Simulation summary

We ran HSEsol on AgCuBa [No. 38] and found that its density of states within about 0.4 eV of the Fermi level is 0.369 states/eV per atom and its energy of mixing from BaAg2 and BaCu2 in the P6/mmm structure is 7.761 meV/atom.
When NbAlO4 [No. 15] is calculated with rMGGAC, the hole mass (harmonic mean over directions) is 1.033 m_e.
When Ca2NaKF2Br4 [No. 38] is calculated with r2SCAN, the density is 3.034 g/cm³, the mean distance to the nearest neighbour is 2.561 Å, the lattice constant a is 8.547 Å, the lattice constant b is 4.240 Å, the lattice constant c is 15.10 Å and the mean distance from the F site to its first shell of neighbours is 2.413 Å.
We ran PET-MAD-S 1.6 (machine-learned potential) on Cd2Si2BiAs3 [C2] and found that its energy of formation is -0.07 eV per atom.